Formula, Symmetry, Case, Method, Remark, Result
SnC5Si2, #8, -, GFN1-xTB (tight binding), doubtful: it relaxed to a cell whose proportions differ from the given one's by over 8%, wavenumber of the lowest-lying optical phonon at the Brillouin zone centre (negative if imaginary) 148.4 cm-1
Ga4TeSe2S, P3m1, -, PBE+D3(BJ), doubtful, calculated density 4.935 g/cm^3
La2AuCoSb4, #115, -, PET-OMat-S (machine-learned potential), without LO-TO splitting, maximum zone-center phonon frequency (no LO-TO splitting) 160 cm-1
GeSi2O6, #5, "+2.4% uniaxial strain along [100], other dimensions held", LDA, doubtful, reciprocal of the direction-averaged inverse hole effective mass 2.946 m0